First-principles data

- uncoated AlN(10-10) substrate, ordered monolayer of the carboxylic acid C13H26O2 (R-COOH → RCOO* + H*, R = dodecyl, H* on a surface anion): optB88-vdW on rev-vdW-DF2 geometries (remark: this kind of calculation missed its lab check) packing density with the lowest energy per molecule (out of 2.59, 3.24 and 4.32) 3.24 molecules/nm²
- corundum (Al2O3), silver at the aluminum position (Ag_Al), net spin moment: 1 μB for charge -1, 0 μB for charge -2: HISS (remark: such values missed their lab check) emission width at 0 K (electron capture at charge -1) 0.65 eV, emission width at 0 K (hole capture at charge -2) 0.60 eV
- the reaction MoP(PF3)4* → MoP(PF3)3* + PF3* on Mo/N-terminated β-Mo2N(001): harmonic transition-state theory on RPBE//rev-vdW-DF2 (remark: the barrier may be too low, as DFT didn't follow the whole path; an earlier saddle may be higher) log10 of the backward rate constant in s⁻¹ (300 °C, per site at unit coverages) -2.0
- oxygen-vacancy–nitrogen complex near the interface of a-SiO2-capped β-Ga2O3(-201), depth 1.0 Å in β-Ga2O3 (from interface 1): HSE06 (remark: one site in one model) net spin moment (charge state -1) 0.00 μB, length of the N atom's shortest bond, to Si (charge state -1) 1.726 Å, intrinsic atomic orbital (IAO) charge of the N atom (charge state -1) -0.98 e
- the product complex of the gas-phase ligand exchange Ti(CH3)Cl3 + Al(N(CH3)2)3 → Ti(N(CH3)2)(CH3)Cl2 + Al(N(CH3)2)2Cl, singlet: r2SCAN-D4//ωB97X-D3(BJ) (remark: not checked against measurements) enthalpy at 298 K relative to the separated reactants -163.8 kJ/mol
- bare Mo(110), band of the antisymmetric Si-C stretch of CH3 bonded to Mo and Si (one mode per cell) at the reacting site before the step F* + SiMe3* → SiMe3F (earlier: SiMe3F dissociates at its bond to F), 1.1 nm² cell: r2SCAN+rVV10 mean length of the stretching bonds 1.919 Å, Cartesian force constant between the bond's two atoms (along the bond) 10.0 eV/Å²
- sulfur adatom on ruthenium (10-10): transition-state theory on PBEsol (remark: the same calculation in r2SCAN+rVV10 missed its lab check on barriers) rate per path of hopping in the second easiest direction (25 °C) 0.34 s⁻¹, rate per path of hopping in the second easiest direction (100 °C) 150 s⁻¹, rate per path of hopping in the second easiest direction (250 °C) 150000 s⁻¹, rate per path of hopping in the second easiest direction (400 °C) 6.7e+06 s⁻¹
- a bilayer of boron phosphide on MoSSe (S-Mo-Se from the bottom) sliding from AbA Ba to AbA Cb stacking, sites lettered from the bottom, anions in capitals, strained to a common lattice: rev-vdW-DF2 (remark: not checked against measurements) lattice constant 3.218 Å, change in the electrostatic potential step (vacuum above minus below) 85.3 mV, switchable 2D polarization (half the magnitude of the change in the vertical dipole per area) 0.378 pC/m
- gas-phase abstraction Ta(N(CH3)2)5 + CH3 → Ta(CH3NCH2)(N(CH3)2)4 + CH4: transition-state theory with Eckart tunneling on ωB97M-V//ωB97X-D3(BJ) (remark: not checked against measurements) log10 of the reaction probability per collision (100 °C, high-pressure limit) -8.1, log10 of the reaction probability per collision (200 °C, high-pressure limit) -7.3, log10 of the reaction probability per collision (300 °C, high-pressure limit) -6.7, log10 of the reaction probability per collision (400 °C, high-pressure limit) -6.3
- the reaction Al(C2H5)(Cp)* → Al(Cp)* + C2H5* on Al/Cu-terminated θ-CuAl2(101): optB88-vdW//rev-vdW-DF2 (remark: this method puts whole depositions too far uphill) reaction energy (each species adsorbed separately) -0.07 eV
- monoclinic ZrO2, gold at the zirconium position (Au_Zr), charge +2, spin 1/2, about C1 symmetry, nucleus: O with 1 Au at 2.01 Å and 2 Zr at 2.18 to 2.26 Å, 2.64 Å from the atom with the most spin: DD-PBE0 on HSE06 geometries isotropic ¹⁷O hyperfine coupling a -5.70 MHz, axial ¹⁷O hyperfine coupling b (A∥ = a + 2b) -7.07 MHz, quadrupole coupling eQVzz/h of ¹⁷O -11.0 MHz, net spin on the atom (in its Voronoi cell) 0.040 electrons
- a-GaZnO (Ga:Zn = 2:1), O atom (bonded to 2 Ga and 1 Zn at 1.81 to 1.95 Å), non-defective cell, melt-quench realization 4: r2SCAN (remark: such values missed their lab check; a learned potential made the glass) quadrupole coupling C_Q of ¹⁷O 6.35 MHz, field-gradient asymmetry η 0.33
- a single Sb adatom on bare GaN(10-10): r2SCAN+rVV10 distance to the nearest N atom (at its lowest site) 2.17 Å, height above the clean surface's outermost atom (at its lowest site) 1.90 Å, Bader charge (at its lowest site) 0.32 e, magnitude of its Hirshfeld spin moment (at its lowest site) 0.82 μB
- surface reaction CHCCCHCCHO* + O* ⟶ CHCCCHCCO* + OH* on the Ir(100) slab: rev-vdW-DF2 (remark: not checked against measurements) reaction energy (each species adsorbed separately) -0.12 eV
- HfF4(100) with a single extra HfF4 formula unit, reaction Hf(C2H5)4* → Hf(C2H5)4(g) at the added Hf atom (originally bonded to 6 F), 1.52 nm² supercell: r2SCAN+rVV10 (remark: not checked against measurements) desorption energy of the etch product 1.48 eV
- vacant O site near the boundary between non-crystalline La2O3 and non-crystalline HfO2, 0.4 Å deep in a-HfO2 from interface 2, bonded to 3 Hf and 1 La, for E_F at the valence band edge of a-La2O3 and O2 molecules as the reservoir: r2SCAN (remark: one site in one model; not converged with the cell's size; a lower structure may be missing; not checked against measurements) formation energy (charge +2) 0.82 eV